Simulation summary

Task: estimate the PBE result for AuSbSn$_{2}$O$_{6}$ (space group #25) (remark: doubtful).
Answer: m$_{h}$* (harmonic average over directions) 1.346 m0

Task: estimate the GFN1-xTB (tight binding) result for GeSi$_{2}$N$_{4}$ (space group #6) (ε$_{biax}$ = +0.5% in the (100) plane).
Answer: m$_{h}$* (harmonic average over directions) 1.933 m0, energy relative to the unstrained structure 0.547 meV per atom and average in-plane stress (tensile positive) 1.472 GPa

Q: What does PBE give for BaZnOSe (space group #6) (ε$_{biax}$ = -1.5% in the (001) plane) (remark: doubtful)?
A: The m$_{h}$* (harmonic average over directions) is 0.605 m0.

Task: estimate the PBEsol result for Mg2Zn3O5 (space group R3m).
Answer: m$_{h}$* (harmonic average over directions) 0.796 m0